Computed values

Calculations on the potassium aluminum hydride K2AlH5 (P4/mmm) with RPA@r2SCAN yield a heat of formation of -0.32 eV/atom.
With r2SCAN-L, we obtain for Ga2SiS (I-42d) a heat of formation of -0.34 eV/atom.
With BLYP, we obtain for Fe2Co3Pt intermetallic (P4mm) (remark: doubtful: it includes the strain energy of another functional's geometry) a heat of formation of 0.01 eV/atom.
Calculations on Zn2GeSiSb2As2 (C2) with DFT (LDA) yield a heat of formation of -0.03 eV/atom.
With optPBE-vdW, we obtain for La2In2TeSe3 (Pm) a heat of formation of -1.35 eV/atom.
Calculations on SrZnTeO5 (C2/c) with DFT-r2SCAN yield a heat of formation of -1.90 eV/atom.
With r2SCAN+SOC, we obtain for Zn3PBrI2 (Pm) a heat of formation of -0.71 eV/atom.
Calculations on LaZnAl intermetallic (Imm2) with PET-MAD-S 1.6 (machine-learned potential) yield a heat of formation of -0.50 eV/atom.
Calculations on HfPd2Cu (I4/mmm) with DFT-PBEsol yield a heat of formation of -0.65 eV/atom.
With SevenNet-0+D3(BJ) (machine-learned potential), we obtain for GeZr2O6 (Cm) a heat of formation of -2.73 eV/atom.
Calculations on the cadmium mercury zinc telluride CdHg2ZnTe4 (Amm2) with DFT-HSE06 yield a heat of formation of -0.43 eV/atom.
With DFT-PBEsol, we obtain for ZnAsS (Pmn21) a heat of formation of -0.19 eV/atom.